Rh₇Cd [Fm3̄m] / WC / density of states N(E) averaged over approximately E_F ± 0.2 eV 1.250 states/eV per atom
Ga₃AlNBi₃ [Pmm2] / WC / calculated energy band gap 0.00 eV
ordered PbS₀.₄Se₀.₂Te₀.₄ [I4mm], +1% biaxial strain in the (110) plane / r2SCAN / directionally averaged hole effective mass (harmonic mean) 0.290 m0 / elastic strain energy 1.672 meV per atom / average in-plane stress (tensile positive) 0.866 GPa
PtAl₂SnO₆ [R3] / MACE-MPA-0 (machine-learned potential) (remark: without LO-TO splitting) / maximum zone-center phonon frequency (no LO-TO splitting) 644 1/cm
PdTaF6 [Fm-3m] / PET-MAD-S 1.6 (machine-learned potential) / formation energy from the elements -2.69 eV per atom
Ag₂In₄BiSbSe₄ [C222] / PBEsol / formation energy from the elements -0.20 eV per atom
Mg₂TiO₄ [Imma], -0.8% biaxial strain in the (010) plane / PBEsol / volume per atom 10.6 A^3/atom
ordered MgGeTe₀.₇₅S₀.₂₅Se [P1] / r2SCAN / mass per unit volume 4.688 g/cm3 / average distance from each atom to its closest neighbor 2.619 Å / a-axis lattice constant 6.926 Å / lattice constant b 8.176 Å / lattice parameter c 8.363 Å / Ge-site bond length averaged over the 6 nearest neighbours 2.975 Å